monoclinic HfO$_{2}$, Sn–In complex (Sn$_\text{Hf}$–In$_\text{Hf}$), charge 0, spin 1/2, about C1 symmetry, nucleus: O with 3 Hf at 2.03 to 2.16 Å, 2.77 Å from the atom with the most spin by r²SCAN on HSE06 geometries (remark: a lower, rearranged state exists) → quadrupole coupling eQVzz/h of ¹⁷O -1.37 MHz, net spin on the atom (in its Voronoi cell) 0.069 electrons
α-quartz SiO$_{2}$(10$\bar{1}$0) with 7.6 vicinal ≡Si-OH per nm², Cl atom (bonded to Zr; one of 4 alike) of intact adsorbed ZrCl4, surface concentration Γ = 0.76 nm⁻² by HSE06 ΔSCF on r²SCAN+rVV10 geometries (remark: its lab check passed, but had no case like this) → core-level Cl 2p3/2 binding energy (from the vacuum level of the adsorbate-free surface, calibrated to one measured line) 204.76 eV